DFT results

When a neutral O vacancy (next to 3 Nb and 1 Zr) in HfZrNb2O8 [Pm] (24-atom cell) is calculated with DFT (PBEsol), the average nearest-neighbor outward relaxation at the defect site is -0.094 angstrom and the largest atomic shift in the host crystal is 0.171 angstrom.

We ran WC on the (10-10) surface of wurtzite HgS [P63mc] (10.8 Å film) and found that its electron affinity is 4.71 eV.

When a 2D form of CdCl2-type manganese chloride (1-layer) is calculated with DFT-LDA (remark: not the ground state), the calculated energy gap is 1.26 eV.

When an antimony dopant on a germanium site in trigonal Si2CGe [P3m1, trigonal] (1 in every 9 substituted) is calculated with PET-OMAD-S (machine-learned potential), the substitution energy is 1.44 eV.